{"compound": "clean Si(001)-(2×1) under −1.5% biaxial strain", "system": "reaction Ge2H6(g) → GeH3* + GeH3* (dissociative adsorption; the two halves go to facing atoms of two dimer rows) at whichever two nearby dimer atoms give the lowest path (bare Si and bare Si), 2.29 nm² cell", "method": "transition-state theory on r2SCAN+rVV10", "remark": "this method missed its lab check on barriers; a state with two lone dangling bonds may have a lower, spin-polarized form", "log10 of the rate constant in s⁻¹ from the adsorbed state at 800 °C": 9.7, "log10 of the rate constant in s⁻¹ from the adsorbed state at 1000 °C": 10.2}
{"compound": "six-coordinate site of α-AlF3(01-12)", "system": "ligand transfer F* + AlCl(CH3)2 → Cl* + AlF(CH3)2, which hands Cl to a top Al atom (originally bonded to 6 F), 1.92 nm² cell", "method": "transition-state theory on r2SCAN+rVV10", "remark": "this method missed its lab check on barriers; a higher saddle may lie on the way; a lower path may exist; the products lie above the transition state", "log10 of the rate constant (s⁻¹) from the adsorbed state at 150 °C": -2.8, "log10 of the rate constant (s⁻¹) from the adsorbed state at 250 °C": 0.1, "log10 of the rate constant (s⁻¹) from the adsorbed state at 350 °C": 2.1}
{"compound": "otherwise bare Ge(001)-(2×1) strained −1.5% in plane", "system": "reaction Cl* + H* → HCl(g) (recombinative desorption) at the two atoms of one dimer (Ge-Cl and Ge-H), 2.48 nm² cell", "method": "transition-state theory on r2SCAN+rVV10", "remark": "this method missed its lab check on barriers; the products lie above the transition state", "log10 k (k in s⁻¹) at 300 °C": -0.8, "log10 k (k in s⁻¹) at 400 °C": 1.2, "log10 k (k in s⁻¹) at 500 °C": 2.8}
{"compound": "Cu(111) with 1.1×10¹⁴ I/cm² on its terrace", "system": "etch step *CuI + *I → CuI2(g) (the Cu is an adatom, and takes I from the terrace), 0.88 nm² cell", "method": "transition-state theory on r2SCAN+rVV10", "remark": "not checked against measurements; the products lie above the transition state", "log10 k for crossing the barrier at 25 °C (k in s⁻¹)": 11.1, "log10 k for crossing the barrier at 250 °C (k in s⁻¹)": 11.7, "log10 k for crossing the barrier at 600 °C (k in s⁻¹)": 12.0}
{"compound": "α-cristobalite SiO2(101) slab terminated by 4.9 single Si–OH groups per nm² of surface", "system": "etch step (*O)2(*S)SiF + HF(g) + HF(g) → (*O)2SiF2 + *SH + HF(g) (HF breaking the Si-S back bond, with a second HF as the proton's relay; S in place of one of the site's O neighbours), 1.63 nm² cell", "method": "transition-state theory on r2SCAN+rVV10", "remark": "this method missed its lab check on barriers", "log10 of the rate constant in s⁻¹ for reaction from the adsorbed state at 25 °C": -7.3, "log10 of the rate constant in s⁻¹ for reaction from the adsorbed state at 250 °C": 0.7, "log10 of the rate constant in s⁻¹ for reaction from the adsorbed state at 600 °C": 4.9}
{"compound": "otherwise clean Si(001)-2×1", "system": "reaction SiH2Cl* → SiHCl* + H* (decomposition of an adsorbed fragment; the group's H moves to a surface Si atom that is three or more bonds from its site, and its Si atom bonds to a surface Si atom that is two bonds from its site) at the two atoms of one dimer (Si-SiH2Cl and Ge-Cl), 2.36 nm² cell", "method": "transition-state theory on RPBE//r2SCAN+rVV10", "remark": "r2SCAN+rVV10 missed its lab check on barriers; a bare dimer is flat rather than buckled in some state; a spin crossing wasn't calculated; its electronic state is in doubt", "log10 k (k in s⁻¹) at 400 °C": 4.9, "log10 k (k in s⁻¹) at 600 °C": 6.8, "log10 k (k in s⁻¹) at 800 °C": 7.9, "log10 k (k in s⁻¹) at 1000 °C": 8.7}
{"compound": "W(110) with 5.3×10¹⁴ Cl/cm² on its terrace", "system": "etch step *WOCl3 + *Cl → WOCl4(g) (the W is an adatom, and takes Cl from the terrace), 1.13 nm² cell", "method": "transition-state theory on RPBE//r2SCAN+rVV10", "remark": "not checked against measurements; the products lie above the transition state", "log10 k for crossing the barrier at 25 °C (k in s⁻¹)": 3.1, "log10 k for crossing the barrier at 250 °C (k in s⁻¹)": 7.2, "log10 k for crossing the barrier at 600 °C (k in s⁻¹)": 9.4}
{"compound": "otherwise H-covered 4H-SiC(0001)", "system": "reaction C2H5* → H* + C2H4(g) (β-hydride elimination; the group's β H atom goes to the Si atom that bore the alkyl) at two neighbouring top atoms (Si-C2H5 and Si-H), 0.98 nm² cell", "method": "transition-state theory on r2SCAN+rVV10", "remark": "not checked against measurements", "log10 k (k in s⁻¹) at 1100 °C": -0.2, "log10 k (k in s⁻¹) at 1350 °C": 1.9, "log10 k (k in s⁻¹) at 1600 °C": 3.5}